compound, system, functional, result
zinc blende AlN with Mg on 12.5% of the cation sites and Hf on 12.5% of the cation sites, "stress-free, one quasi-random Al36Mg6Hf6N48 cell", r²SCAN+rVV10, effective coordination number of Al 4.0; mean bond length of Al 1.902 Å; effective coordination number of Hf 4.0; mean bond length of Hf 2.031 Å; effective coordination number of Mg 4.0; mean bond length of Mg 2.056 Å
"layered hexagonal phase of AlN with an indium cation fraction of 8.33%, constrained to stay flat", "lattice-matched in plane to wurtzite (0001), biaxially strained by +3%, one SQS supercell (Al44In4N48)", r²SCAN+rVV10, effective coordination number of Al 4.0; mean bond length of Al 1.893 Å; effective coordination number of In 4.5; mean bond length of In 2.103 Å; effective coordination number of N 3.9; mean bond length of N 1.903 Å